DFT results

Q: What does vdW-DF give for the (100) surface of TaVO4 in Cmmm (9.8 Å film) (remark: doubtful: it includes the strain energy of another functional's geometry)?
A: The surface energy γ is 1.22 J/m².

Q: What does PBE+D3(BJ) give for Cl_S in ordered MoS0.5Se1.5 in P3m1 (1 of 4 replaced)?
A: The ΔE_sub is 1.16 eV.

Q: What does PBEsol give for ordered Hg0.5Zn0.5S in P3m1 (remark: without LO-TO splitting)?
A: The highest Γ-point phonon frequency is 326 1/cm.

Q: What does GLLB-SC give for ordered CsK0.5Rb0.5S3 in Cm?
A: The computed E_gap is 2.95 eV.

Q: What does r2SCAN give for I_Se (next to 2 Ga and 4 In) in ordered In0.5Ga0.5Se in P4/mmm (1 of 16 replaced)?
A: The unit cell dimension a is 4.065 Å, the unit-cell edge length c is 5.745 Å, the mean dopant–neighbour distance over the 6 closest atoms is 3.035 Å and the atomic volume change ΔΩ/Ω_0 is 3.040 %.

Q: What does PBEsol give for Al_Si (site 2 of 4) in PtTi3Si4 in Pm (Al doping level: 12.5%)?
A: The density of states N(E) averaged over approximately E_F ± 0.4 eV is 0.578 states/eV per atom.

Task: estimate the r2SCAN result for a SnGaTe2(110) slab in P4/mmm (thickness t = 6.1 Å).
Answer: average distance from each atom to its closest neighbor 2.883 Å, distance between the top and bottom atomic planes of the slab 3.381 Å and shortest interatomic distance d_min 2.808 Å

Q: What does PBE give for the (110) surface of BaWO4 in I41/amd (8.5 Å film)?
A: The valence band maximum below the vacuum level is 6.62 eV.

Q: What does PBE give for Sr2HfTiO6 in I4/m?
A: The maximum zone-centre vibrational frequency of the computational cell is 796.2 1/cm.

Task: estimate the optB86b-vdW result for an ordered NbAs1.5P0.5(010) slab in Cm (thickness t = 6.7 Å) (remark: doubtful: it includes the strain energy of another functional's geometry).
Answer: surface energy γ 1.87 J/m²

Task: estimate the PBE result for the (110) surface of CrAu4 in I4/m (4.6 Å film) (remark: doubtful: differences from other cells or methods may come from unequal k-meshes, smearings or other settings).
Answer: max. atomic spin moment m_s 3.578 μB

Task: estimate the r2SCAN result for the (11-20) surface of MgSnSTe in R3m (14.2 Å film).
Answer: valence band maximum below the vacuum level 4.64 eV

Task: estimate the PBEsol result for a NdKTe2(11-20) slab in R-3m (thickness t = 4.6 Å).
Answer: density of states N(E) averaged over approximately E_F ± 0.2 eV 1.774 states/eV per atom, near-E_F spin polarization 99.97 % and max. atomic spin moment m_s 3.002 μB

Task: estimate the PBE result for V_Sr× in NbRuSr2O6 in I4/m (simulation box of 30 atoms).
Answer: max. atomic spin moment m_s 1.230 μB

Task: estimate the PBE+D3(BJ) result for a two-dimensional (2D) nanosheet of bulk Janus 3R-MoSSe (thickness of 2 layers) (remark: doubtful).
Answer: valence band maximum below the vacuum level 5.86 eV

Task: estimate the PBE0@PBE result for a BiAgSCl2(100) slab in Cmcm (thickness t = 4.0 Å).
Answer: computed E_gap 3.93 eV

Task: estimate the PBEsol result for fluorite-type CoSi2 in Fm-3m.
Answer: density of states N(E) averaged over approximately E_F ± 0.2 eV 0.342 states/eV per atom and ⟨v_F⟩ 7.488 10⁵ m/s

Task: estimate the PBEsol result for ordered Zr0.5Hf0.5O2 in P2/c.
Answer: unit cell dimension a 5.639 Å, unit-cell parameter b 5.639 Å, unit-cell edge length c 5.983 Å, theoretical density 6.602 g cm⁻³, average distance from each atom to its closest neighbor 2.052 Å and β angle of the conventional unit cell 118.1 degrees

Task: estimate the PW91 result for a BiPb(110) slab in P4/mmm (thickness t = 12.5 Å).
Answer: workfunction 3.92 eV

Task: estimate the r2SCAN result for V_N× (site 3 of 4) in ordered In1.5Al1.5N2As in P3m1 (simulation box of 36 atoms).
Answer: mean radial displacement of the defect's first coordination shell (positive outward) -0.052 Å and max. displacement of host atoms 0.155 Å

Q: What does revTPSS give for Bi_Ti (site 2 of 2) in ordered Hf0.25Zr0.25Ti0.5O2 in Imm2 (1 of 6 replaced) (remark: doubtful)?
A: The total spin magnetic moment of the cell is 0.333 μB and the max. atomic spin moment m_s is 0.055 μB.

Q: What does PBE give for ordered Rb0.5K0.5ZnF3 in Fm-3m?
A: The B_0 is 70 GPa.

Task: estimate the MACE-MPA-0 (machine-learned potential) result for Li_i× in ordered InGa0.5Al0.5O3 in R3 (40-atom cell, μ_i = μ_i(pure element)).
Answer: defect formation energy -0.06 eV

Task: estimate the PBEsol result for a PbSiC2(11-20) slab in R3m (thickness t = 8.5 Å).
Answer: workfunction 4.46 eV